First-principles data

[r2SCAN+rVV10] monoclinic ZnC₂H₆ in P2₁/c: effective hole mass parallel to b = 1.3 m₀, hole effective mass at 13 degrees from the crystallographic c direction = 1.3 m₀, m_h* (13° from a*) = 6.3 m₀
[DFT-r2SCAN] rhombohedral CsAuF₆ in R3̄: elastic constant C11 = 29.9 GPa, elastic constant C12 = 10.1 GPa, elastic constant C13 = 5.2 GPa, elastic constant C33 = 35.4 GPa, elastic constant C44 = 2.3 GPa, elastic constant C14 = 0.2 GPa